Computed values

Formula & System & Method & Remark & Interatomic distance from the attacked Al center to the leaving-group O [Å] & Internuclear distance r between the attacked aluminum and the nitrogen of the attacking molecule [Å] & r(N_mol···H_transferred) [Å] & Leaving O–transferred H separation [Å] \\
\hline
HfAl$_{2}$O$_{5}$ with an amorphous structure & reaction Al-O + NH3 → Al-NH2 + H-O of one molecule with one Al-O bond, single representative site, originally r(Al–O) = 1.85 Å, 5 O on the target Al, 3 Al on the leaving O, angles to the bond 100°/131°, molecule alongside prior to reaction & r2SCAN+rVV10 & a learned potential made the glass; other bonds change too & 1.87 & 3.26 & 1.03 & 2.32 \\